compound  space group  system  theory  result
Pt  P63/mmc  -  r2SCAN meta-GGA  near-Fermi-level density of states (DOS, window half-width ≈ 0.4 eV) 1.482 states/eV per atom
Hf3ZrS2Se6  Pm  sheet, 1 layer  HSE06+D3  cleavage energy 0.24 J/m^2
MgAg5Ga6 intermetallic  C2/m  Mg_Ag^{0} defect (next to 6 Ag and 6 Ga), 36-atom simulation cell  DFT-LDA  near-Fermi-level density of states (DOS, window half-width ≈ 0.4 eV) 0.336 states/eV per atom
lithium gold bromide (LiAuBr2)  R-3m  -  DFT (PBEsol)  mh* (harmonic average over directions) 1.199 m_e